DFT results

Q: What does r2SCAN-D4 give for K on framework Ga in siliceous CHA zeolite with 0 Ge?
A: The N2 binding energy is 26.6 kJ/mol, the CO2 binding energy is 45.8 kJ/mol and the D_f is 3.5 Å.